Computed values

Crystal & Symmetry & System & Method & Result \\
\hline
Sc(H2PO4)3 & R3c & (11-20) surface & r2SCAN+rVV10 & E$_{vac}$ − E$_{VBM}$ 7.53 eV \\
CrSCl & I4$_1$/a & - & r2SCAN+rVV10 & max. atomic moment 2.75 Bohr magnetons; saturation magnetic polarisation J$_s$ 0.59 T; min(E$_{non}$-FM) − E$_{FM}$ 5 meV per magnetic atom \\